First-principles data

r²SCAN gives AgIn7 (Fm-3m, #225) a N(E_F) of 0.39 per eV per atom.
r²SCAN predicts that HfMn4In (F-43m) has a N(E_F) of 0.76 per eV per atom.